Compound, System, Functional, Remark, Result
the aqueous equilibrium [Zn(H2O)6]²⁺ + CH2N5⁻ ⇌ [Zn(CH2N5)(H2O)5]⁺ + H2O, "ligand, in any protonation state: 5-aminotetrazolate", r²SCAN-D4/SMD//B3LYP-D4 with no outer waters, the same calculation in ωB97M-V/SMD missed its lab check; the method's mean absolute error on like measurements is 8.8 log units, log10 K_assoc at T = 25 °C 5.1
surface reaction CH3N(CH)CH3* → CH3N(CH)CH2* + H* on the Ni-terminated δ-Ni2Si(100) surface (axes b < a < c), -, RPBE//rev-vdW-DF2, -, energy barrier for the surface reaction from the adsorbed initial state 0.92 eV
"NiSi(010) (Pnma, b < a and b < c) with 7.1 Br atoms per nm² adsorbed on the clean surface", 1.13 nm² cell, r²SCAN+rVV10, "a rebuilt layer, which a real surface needn't reach; the starting surface has a lower form", "n_bb,broken per simulation cell 4"
amorphous Ga-Zn mixed oxide with a molar Ga-to-Zn ratio of 5:1, "Ga atom (neighbours O at 1.82, 1.82, 1.86 and 1.93 Å; nearest metal Ga at 2.82 Å; 3.41 Å from the defect) at an O vacancy (charge +1; the missing O was bonded to 2 Ga and 2 Zn; nearest metals Ga at 2.0 Å, Ga at 2.1 Å, Zn at 2.5 Å, Zn at 2.7 Å and Ga at 3.1 Å)", LAK on r²SCAN geometries, not checked against measurements; a learned potential made the glass; the isotropic part lacks core polarization; this form is never the stable one in HSE06, isotropic average Tr(A)/3 of the ⁶⁹Ga hyperfine tensor 86.0 MHz; ⁶⁹Ga hyperfine tensor eigenvalue closest to zero 83.0 MHz; principal value of A(⁶⁹Ga) with the second-largest magnitude 83.0 MHz; gallium-69 principal hyperfine parameter A of largest magnitude 92.0 MHz
the first intermediate in the aqueous cleavage of the Si-Sn bond of SiH2(OH)-SnH3 (a cluster model of SiGeSn) by HF, "3 further explicit waters, etchant at 1 mol/L, associative path; at this point: adduct", B3LYP-D4/C-PCM, -, internuclear distance of the scissile Si–Sn bond to the leaving group 2.608 Å; Si–F distance to the incoming group 1.860 Å; angle between the newly formed bond and the leaving-group bond 85 °
amorphous In-Zn oxide (In:Zn = 1:1), "Zn atom (bonded to 5 O at 1.97 to 2.26 Å), defect-free, quenched sample 4", HSE06 on r²SCAN geometries, such values missed their lab check; a learned potential made the glass, ⁶⁷Zn C_Q 28.5 MHz
the gas-phase dissociative ionization e⁻ + Mo(NtBu)2(NMe2) → Mo(NtBu)(NMe2)⁺ + NtBu + 2 e⁻, -, B2GP-PLYP-D3(BJ)//ωB97X-D3(BJ), not checked against measurements; a ground state's spin is unsure; spin-contaminated, "E_th (thermochemical, 0 K) 11.51 eV"
amorphous InGaZnO_x (In/Ga/Zn molar ratio 5/1/6), "H atom (neighbours Zn at 1.67 Å (which has 3 O), Zn at 1.73 Å (4 O); nearest O at 2.38 and 2.52 Å) with the most spin in its sphere at interstitial H (charge 0; as H on metal; nearest metals Zn at 1.7 Å, Zn at 1.7 Å, In at 3.0 Å, Ga at 3.3 Å and Zn at 3.7 Å)", HSE06 on r²SCAN geometries, a learned potential made the glass; the structure isn't a minimum in HSE06; this form is never the stable one in HSE06, isotropic hyperfine coupling a_iso(¹H) 671 MHz; weakest principal hyperfine coupling to the hydrogen-1 nucleus 668 MHz; principal ¹H hyperfine coupling constant of intermediate magnitude 669 MHz; principal ¹H hyperfine coupling constant of greatest magnitude 674 MHz